* polar orthorhombic (Pca21) Hf0.5Zr0.5O2 with La on 12.5% of the cation sites and Ta on 12.5% of the cation sites, stress-free, one quasi-random Hf12Zr12La4Ta4O64 cell, uniform polarization reversal with oxygen crossing the cation planes, through Pbcm: r2SCAN+rVV10 (remark: the polar phase is strongly distorted) cell volume per cation at the saddle point 34.24 Å^3, calculated band gap Eg (at the transition state) 3.7 eV